Simulation summary

ZrCoZn (P31m, #157) by BEEF-vdW → density of states within about 0.4 eV of the Fermi energy 0.862 states/eV per atom
HfZrTi2N4 (P4mm) by r2SCAN+SOC → density of states within about 0.4 eV of the Fermi energy 0.385 states/eV per atom
Mg₂YAu₂ (I4/mmm, #139), Cu incorporated on the Au sublattice (Cu(Au)), 1 out of 10 by r²SCAN → density of states within about 0.4 eV of the Fermi energy 0.508 states/eV per atom
WSi₄C₅ (R3m, #160) by HSE06 (remark: doubtful: the cell's symmetry or starting geometry may have kept it from a lower structure) → density of states within about 0.4 eV of the Fermi energy 0.181 states/eV per atom
Sc3Rh2In4 (P-6) by optB86b-vdW → density of states within about 0.4 eV of the Fermi energy 0.568 states/eV per atom
WP₂ (C2/m, #12), Si incorporated on the P sublattice (Si(P)) (8-fold site), 1 out of 24 by PBEsol → density of states within about 0.4 eV of the Fermi energy 0.312 states/eV per atom
LaPdPb (P31m, #157), Mg incorporated on the Pb sublattice (Mg(Pb)), 1 out of 9 by PBEsol → density of states within about 0.4 eV of the Fermi energy 0.481 states/eV per atom
CaZnSn (Pnma, #62) by HSE06 → density of states within about 0.4 eV of the Fermi energy 0.173 states/eV per atom